Calculated properties

compound & system & functional & remark & thermochemical threshold E_th(0 K) [eV] \\
\hline
the gas-phase dissociative electron attachment e⁻ + GaMe2(OiPr) → GaMe(OiPr)⁻ + CH3 & - & CCSD(T)//ωB97X-D3(BJ) & not checked against measurements & 1.68 \\
the gas-phase ion-pair formation e⁻ + AlH2Ph → AlH2⁺ + Ph⁻ + e⁻ & - & PBE0-D3(BJ)//ωB97X-D3(BJ) & not checked against measurements & 10.10 \\
the gas-phase dissociative electron attachment e⁻ + GaMe2(NH3) → GaMe(NH3) + CH3⁻ & - & r2SCAN-D4//ωB97X-D3(BJ) & not checked against measurements & 1.79 \\
As(O)H + H⁻ channel of DEA to gaseous As(O)H2 & - & r2SCAN-D4//ωB97X-D3(BJ) & not checked against measurements & 1.17 \\
the gas-phase ion-pair formation e⁻ + BH3(thf) → BH2(thf)⁺ + H⁻ + e⁻ & thf: tetrahydrofuran & CCSD(T)//ωB97X-D3(BJ) & not checked against measurements & 8.26 \\
gas-phase dissociative ionization e⁻ + isoprene → CH3C(CH2)CCH2 + H⁺ + 2 e⁻ & parent molecule: 2-methyl-1,3-butadiene & B2GP-PLYP-D3(BJ)//ωB97X-D3(BJ) & this method's mean absolute error is over its lab check's limit & 17.82 \\
RuCl2(OH) + Cl⁻ channel of DEA to gaseous RuCl3(OH) & - & B2GP-PLYP-D3(BJ)//ωB97X-D3(BJ) & not checked against measurements; a ground state's spin is unsure & -0.79 \\
gas-phase dissociative electron attachment e⁻ + MoO2Cl(OtBu) → MoO2(OtBu) + Cl⁻ & - & ωB97M-V//ωB97X-D3(BJ) & not checked against measurements & 0.65 \\
COF2 + H⁻ channel of DEA to gaseous CHF2O & parent molecule: difluoromethoxy radical & B2GP-PLYP-D3(BJ)//ωB97X-D3(BJ) & not checked against measurements & -0.40 \\
gas-phase dissociative electron attachment e⁻ + HfCl2(NEt2) → HfCl2 + NEt2⁻ & - & r2SCAN-D4//ωB97X-D3(BJ) & not checked against measurements & 3.52 \\
gas-phase dissociative ionization e⁻ + Hf(vinyl)(OMe)3 → Hf(OMe)3 + C2H3⁺ + 2 e⁻ & - & PBE0-D3(BJ)//ωB97X-D3(BJ) & not checked against measurements & 12.31 \\
gas-phase dissociative electron attachment e⁻ + Se(iPr)Cl → SeCl + iPr⁻ & - & ωB97M-V//ωB97X-D3(BJ) & not checked against measurements & 2.81 \\
gas-phase dissociative ionization e⁻ + P(OMe) → P⁺ + OCH3 + 2 e⁻ & - & ωB97M-V//ωB97X-D3(BJ) & not checked against measurements & 13.56 \\
gas-phase ion-pair dissociation e⁻ + CH2SH → H2CS⁺ + H⁻ + e⁻ & parent molecule: sulfanylmethyl radical & ωB97M-V//ωB97X-D3(BJ) & not checked against measurements & 10.37 \\
gas-phase negative ion formation via e⁻ + CHBr2 → CBr2⁻ + H & - & r2SCAN-D4//ωB97X-D3(BJ) & not checked against measurements & 1.70 \\
gas-phase ion-pair dissociation e⁻ + MoO2Cl2(AsH3) → MoO2Cl(AsH3)⁺ + Cl⁻ + e⁻ & - & ωB97M-V//ωB97X-D3(BJ) & not checked against measurements & 7.35 \\
gas-phase dissociative ionization e⁻ + NbCl4(NHMe) → NbCl4 + NHMe⁺ (rearranged) + 2 e⁻ & - & B2GP-PLYP-D3(BJ)//ωB97X-D3(BJ) & not checked against measurements & 8.76 \\
gas-phase negative ion formation via e⁻ + MoFCl → MoCl⁻ + F & - & PBE0-D3(BJ)//ωB97X-D3(BJ) & not checked against measurements; a ground state's spin is unsure & 3.82 \\
gas-phase electron-impact dissociative ionization SeOBr2 + e⁻ → O⁺ + SeBr2 + 2e⁻ & - & PBE0-D3(BJ)//ωB97X-D3(BJ) & not checked against measurements & 17.35 \\
gas-phase dissociative electron attachment e⁻ + InEt3 → InEt2⁻ + C2H5 & - & r2SCAN-D4//ωB97X-D3(BJ) & not checked against measurements & 0.92 \\
the gas-phase ion-pair formation e⁻ + CH2ClBr → CHClBr⁺ + H⁻ + e⁻ & - & CCSD(T)//ωB97X-D3(BJ) & not checked against measurements & 11.55 \\
gas-phase reaction e + CoBr → Co⁺ + Br + 2e & - & PBE0-D3(BJ)//ωB97X-D3(BJ) & not checked against measurements; the double hybrid and the other functionals disagree; includes a large, rough spin-orbit shift & 11.01 \\
the gas-phase dissociative electron attachment e⁻ + VI → V⁻ + I & - & r2SCAN-D4//ωB97X-D3(BJ) & not checked against measurements; includes a large, rough spin-orbit shift & 2.70 \\
EI fragmentation Rh(C2H4)2 + e⁻ → [C2H4]⁺ + Rh(C2H4) + 2e⁻ (gas phase) & - & B2GP-PLYP-D3(BJ)//ωB97X-D3(BJ) & not checked against measurements & 11.82 \\